HSE06 gives TaNbMo$_{2}$C$_{3}$ (R3m) a computed energy band gap of 0.0 eV.
PBEsol predicts that TiSi (P4/mmm) has a near-Fermi-level density of states (DOS, window half-width ≈ 0.2 eV) of 0.498 states/eV per atom and a Fermi-surface average of v$_{F}$ of 4.996 10⁵ m/s.
HSE06 predicts that ordered Sn$_{0.2}$Si$_{0.4}$Ge$_{0.4}$ (Cm) has an electron band mass of 0.24 m_e.
rVV10 predicts that tetradymite (Bi2Te2S) (R-3m) (remark: without LO-TO splitting) has a maximum zone-center phonon frequency (no LO-TO splitting) of 183 cm-1.